Simulation summary

With PBE+D3(BJ), we obtain for ordered WS₀.₅Se₁.₅ in P6̄m2, no. 187 (P-6m2 order with 15% unlike pairs) an energy relative to the ordered P3m1 structure of 2.335 meV per atom.

Calculations on TaRuS₄ in P2₁/c, no. 14 (at 10 GPa) with DFT-r2SCAN yield a d_max from Ta to its first coordination shell of 2.456 Å and a volume change of -6.014 %.

With DFT-PBEsol, we obtain for LaLuO₃ in P3m1, no. 156 (+3% biaxial strain in the (0001) plane) a mean atomic volume of 15 Å3/atom.

Calculations on a sheet of InSb3Se6 with PBEsol+D3 (remark: doubtful) yield an EA of 4.7 eV.

With GW (G₀W₀@PBE), we obtain for beta-GaS in P63/mmc a calculated minimum vertical band gap of 2.769 eV. Measurements on it find a smallest direct gap of 2.83 eV (single crystal, 298 K, E0 reflection peak at zone centre, possibly excitonic, same for both polarizations).

With DFT-PBEsol, we obtain for ordered In₀.₅Al₀.₅N in P3m1, no. 156 (+2% biaxial strain in the (11-20) plane, other dimensions held) a wavenumber of the lowest-lying optical phonon at the Brillouin zone centre (negative if imaginary) of 144.0 cm-1.

Calculations on Li₂CuW₂O₈ in P1̄, no. 2 (-1.5% uniaxial strain along [100]) with DFT-PBE yield a d_max from Li to its first coordination shell of 2.209 Å and a mean lateral strain ε_lat of 0.228 %.

With rigid-ion Morse (force field), we obtain for antiferrodistortive SrTiO₃ (+3% uniaxial strain along [001], other dimensions held) (remark: doubtful) a strain energy per atom of 7.763 meV per atom and a σ_uniaxial (tensile > 0) of 6.543 GPa.

Calculations on Mn₃Ni₂AgP₃ in Amm2, no. 38 (+1.6% biaxial strain in the (001) plane, other dimensions held) with DFT-PBEsol yield a calculated bandgap energy of 0.0 eV.

With PET-MAD-S 1.6 (machine-learned potential), we obtain for GaAl3In2N6 in P3m1 a ΔEf of -0.9 eV atom⁻¹.

With DFT-PBE, we obtain for Y2GeSnO7 in Cm (-0.75% biaxial strain in the (010) plane) a strain energy per atom of 0.855 meV per atom and a mean in-plane stress σ∥ (positive = tensile) of -1.182 GPa.

With DFT (LDA), we obtain for AgInS₂ in P3m1, no. 156 a ΔEf of -0.5 eV atom⁻¹.

Calculations on ZrWCB in R3m, no. 160 (+2.25% shear strain between [0001] and [1-100]) with rev-vdW-DF2 yield a mean density of states in a window of roughly ±0.2 eV centred on EF of 0.407 states/eV per atom, an average band velocity magnitude at EF of 4.413 10⁵ m/s, a strain energy per atom of 4.062 meV per atom and a shear stress σs of 4.827 GPa.

With PET-OMat-S (machine-learned potential), we obtain for Ti2AgIn in P4mm (-1% uniaxial strain along [100]) a strain energy per atom of 0.128 meV per atom and a σ_uniaxial (tensile > 0) of -0.198 GPa.

With MACE-MPA-0 (machine-learned potential), we obtain for Ba₃FeN₃ in P6₃/m, no. 176 a wavenumber of the lowest-lying optical phonon at the Brillouin zone centre (negative if imaginary) of 66.85 cm-1.

Calculations on Zr2TiN3 in P-3m1 with MACE-MPA-0 (machine-learned potential) yield a polycrystalline shear modulus in the Voigt-Reuss-Hill approximation of 130.4 GPa, a polycrystalline Young's modulus (Hill) of 334.6 GPa, a single-crystal elastic constant C11 of 423.8 GPa, a single-crystal elastic constant C12 of 159.5 GPa, a single-crystal elastic constant C13 of 182.3 GPa and a single-crystal elastic constant C33 of 413.3 GPa.

With DFT-PBE, we obtain for AsNbO₄ in Cmmm, no. 65 (on the lattice of SbNbO4) a direction-averaged hole mass mh (harmonic mean) of 1.736 m0.

With DFT-r2SCAN, we obtain for SrCd2PAs in P4mm a ΔEf of -0.6 eV atom⁻¹.

With DFT-PBEsol, we obtain for Ge₄S₂SeTe in Cm, no. 8 (+3% uniaxial strain along [001]) a d_max from Ge to its first coordination shell of 3.077 Å and a mean lateral strain ε_lat of -1.830 %.

With DFT-PBEsol, we obtain for Tl₂Ga₂SbBi₃ in Pm, no. 6 (-3.6% biaxial strain in the (001) plane, other dimensions held) (remark: doubtful) a strain energy per atom of 25.66 meV per atom.

Calculations on B2 HfPt with DFT-PBEsol (remark: without LO-TO splitting) yield a top zone-centre optical mode of 108 cm-1.

With DFT-PBEsol, we obtain for Mn₂CoAu in P4/mmm, no. 123 (+3.6% shear strain between [110] and [001]) (remark: not the ground state) a total magnetic moment per atom of 2.2 μB per atom.

Calculations on MnAs₂O₄ in P4₂/mbc, no. 135 with CHGNet 0.3.0 (machine-learned potential) (remark: not the ground state) yield a mean atomic volume of 16 Å3/atom.

Calculations on CaZn₂Cu₃ in Cmmm, no. 65 with DFT-PBE (remark: doubtful: the k-mesh, or the interpolation on it, may be too coarse) yield a mean density of states in a window of roughly ±0.2 eV centred on EF of 0.456 states/eV per atom.